Simulation summary

Sr3Ga2N4 (space group Pnna)
functional: r2SCAN shifted to the HSE06 gap
lowest photon energy with direct absorption coefficient α_dir ≥ 1 μm⁻¹: 2.87 eV
theoretical offset of the absorption onset above the band gap: 0.11 eV
lowest photon energy with direct absorption coefficient α_dir ≥ 10 μm⁻¹: 4.04 eV
α_dir(589 nm): 0.00 per μm
photovoltaic efficiency limit of a 0.5 μm film from direct optical transitions: 5.9 %

rhombohedral ZrY3K3S8 (space group R-3m)
functional: r2SCAN+rVV10 shifted to the HSE06 gap
lowest photon energy with direct absorption coefficient α_dir ≥ 1 μm⁻¹: 3.07 eV
theoretical offset of the absorption onset above the band gap: 0.27 eV
lowest photon energy with direct absorption coefficient α_dir ≥ 10 μm⁻¹: 3.59 eV
α_dir(589 nm): 0.00 per μm
photovoltaic efficiency limit of a 0.5 μm film from direct optical transitions: 3.8 %

triclinic C14H10BrF3O4 (space group P-1)
functional: r2SCAN+rVV10 shifted to the HSE06 gap
lowest photon energy with direct absorption coefficient α_dir ≥ 1 μm⁻¹: 3.68 eV
theoretical offset of the absorption onset above the band gap: 0.12 eV
lowest photon energy with direct absorption coefficient α_dir ≥ 10 μm⁻¹: 3.71 eV
α_dir(589 nm): 0.00 per μm
photovoltaic efficiency limit of a 0.5 μm film from direct optical transitions: 0.7 %

orthorhombic NiWO9P2 (space group Pnma)
functional: r2SCAN+U shifted to the HSE06 gap
lowest photon energy with direct absorption coefficient α_dir ≥ 1 μm⁻¹: 3.25 eV
theoretical offset of the absorption onset above the band gap: 0.15 eV
lowest photon energy with direct absorption coefficient α_dir ≥ 10 μm⁻¹: 3.84 eV
α_dir(589 nm): 0.00 per μm
photovoltaic efficiency limit of a 0.5 μm film from direct optical transitions: 2.2 %

orthorhombic VRb3O2S2 (space group Fmm2)
functional: r2SCAN+rVV10 shifted to the HSE06 gap
lowest photon energy with direct absorption coefficient α_dir ≥ 1 μm⁻¹: 3.32 eV
theoretical offset of the absorption onset above the band gap: 0.06 eV
lowest photon energy with direct absorption coefficient α_dir ≥ 10 μm⁻¹: 3.46 eV
α_dir(589 nm): 0.00 per μm
photovoltaic efficiency limit of a 0.5 μm film from direct optical transitions: 2.1 %

tetragonal CdK3H5 (space group I4/mcm)
functional: r2SCAN shifted to the HSE06 gap
lowest photon energy with direct absorption coefficient α_dir ≥ 1 μm⁻¹: 4.61 eV
theoretical offset of the absorption onset above the band gap: 0.04 eV
lowest photon energy with direct absorption coefficient α_dir ≥ 10 μm⁻¹: 5.17 eV
α_dir(589 nm): 0.00 per μm
photovoltaic efficiency limit of a 0.5 μm film from direct optical transitions: 0.0 %

tetragonal CuBa2Si2O7 (space group P-421m)
functional: r2SCAN shifted to the HSE06 gap
lowest photon energy with direct absorption coefficient α_dir ≥ 1 μm⁻¹: 3.93 eV
theoretical offset of the absorption onset above the band gap: 0.02 eV
lowest photon energy with direct absorption coefficient α_dir ≥ 10 μm⁻¹: 3.95 eV
α_dir(589 nm): 0.00 per μm
photovoltaic efficiency limit of a 0.5 μm film from direct optical transitions: 0.1 %

monoclinic NO6Cl (space group C2/c)
functional: r2SCAN+rVV10 shifted to the HSE06 gap
lowest photon energy with direct absorption coefficient α_dir ≥ 1 μm⁻¹: 3.87 eV
theoretical offset of the absorption onset above the band gap: 0.02 eV
lowest photon energy with direct absorption coefficient α_dir ≥ 10 μm⁻¹: 3.95 eV
α_dir(589 nm): 0.00 per μm
photovoltaic efficiency limit of a 0.5 μm film from direct optical transitions: 0.1 %

monoclinic Tl2SeO3 (thallium selenite) (space group C2/m)
functional: r2SCAN+rVV10 shifted to the HSE06 gap
lowest photon energy with direct absorption coefficient α_dir ≥ 1 μm⁻¹: 3.62 eV
theoretical offset of the absorption onset above the band gap: 0.55 eV
lowest photon energy with direct absorption coefficient α_dir ≥ 10 μm⁻¹: 3.82 eV
α_dir(589 nm): 0.00 per μm
photovoltaic efficiency limit of a 0.5 μm film from direct optical transitions: 0.7 %

BeAlF5 (space group C2/c)
functional: r2SCAN shifted to the HSE06 gap
lowest photon energy with direct absorption coefficient α_dir ≥ 1 μm⁻¹: 11.25 eV
theoretical offset of the absorption onset above the band gap: 0.58 eV
lowest photon energy with direct absorption coefficient α_dir ≥ 10 μm⁻¹: 11.56 eV
α_dir(589 nm): 0.00 per μm
photovoltaic efficiency limit of a 0.5 μm film from direct optical transitions: 0.0 %

rhombohedral Zn2LaCsCl8 (space group R-3)
functional: r2SCAN+rVV10 shifted to the HSE06 gap
lowest photon energy with direct absorption coefficient α_dir ≥ 1 μm⁻¹: 5.41 eV
theoretical offset of the absorption onset above the band gap: 0.15 eV
lowest photon energy with direct absorption coefficient α_dir ≥ 10 μm⁻¹: 6.44 eV
α_dir(589 nm): 0.00 per μm
photovoltaic efficiency limit of a 0.5 μm film from direct optical transitions: 0.0 %

rhombohedral CdMg3Br8 (space group R-3m)
functional: r2SCAN+rVV10 shifted to the HSE06 gap
lowest photon energy with direct absorption coefficient α_dir ≥ 1 μm⁻¹: 4.73 eV
theoretical offset of the absorption onset above the band gap: 0.26 eV
lowest photon energy with direct absorption coefficient α_dir ≥ 10 μm⁻¹: 5.97 eV
α_dir(589 nm): 0.00 per μm
photovoltaic efficiency limit of a 0.5 μm film from direct optical transitions: 0.0 %